Calculated properties

HSE06@PBE run on ordered Hf0.5Zr0.5SnS4 (Pm, no. 6), nanosheet, 1-layer slab finished: CBM depth below vacuum = 4.92 eV
r2SCAN run on AlBN2, nanosheet finished: CBM depth below vacuum = 1.63 eV
HSE06@PBE run on Cd2ZnSe3 (1 0 0) surface (I-4m2, no. 119), film thickness 4.3 Å finished: CBM depth below vacuum = 3.54 eV
HSEsol run on ordered ZnS0.5Se0.5 (10-10) surface (P63mc, no. 186), film thickness 10.3 Å finished: CBM depth below vacuum = 3.94 eV